Computed values

[rev-vdW-DF2 on r²SCAN+rVV10 geometries] one H2O molecule on free-standing graphene with a four-atom hole (one C and its three neighbours) (remark: r2SCAN+rVV10 missed its lab check on the few such cases measured; partly strain, at r2SCAN+rVV10's lattice constant): energy relative to the free gas (at the transition state for passing through) = 3.06 eV